cubic AlHfIr2 in Fm-3m, on the lattice of MgHfIr2 by r²SCAN => average DOS within approximately ±0.2 eV of the Fermi level 0.878 states/eV per atom, mean Fermi velocity ⟨v_F⟩ 3.177 10⁵ m/s, Drude ħω_p (rms average over x, y and z) 4.774 eV, (ρλ)_avg over directions 8.428 10⁻¹⁶ Ω m²
GaIn3As4 in P2/m, at 6 GPa by GGA-PBEsol => average DOS within approximately ±0.2 eV of the Fermi level 0.369 states/eV per atom
MoNi2Al3 in P4/mmm by r²SCAN => average DOS within approximately ±0.2 eV of the Fermi level 0.376 states/eV per atom, Drude ħω_p (rms average over x, y and z) 4.604 eV, basal-plane Drude plasma energy ħω_p 4.532 eV, free-carrier plasma energy in the c direction 4.746 eV, (ρλ)_avg over directions 13.99 10⁻¹⁶ Ω m², ρ_0λ within the basal plane 13.85 10⁻¹⁶ Ω m²
tetragonal Ta3Cr5 in P4/mmm by HSE => average DOS within approximately ±0.2 eV of the Fermi level 0.450 states/eV per atom